Nb₃VS₁₀ in Pm, no. 6 by rVV10 (remark: doubtful: the cell and its end members may not have kept one structure) → E_mix (ref. V₂S₅ and Nb₂S₅, both P21/m) 11.33 meV per atom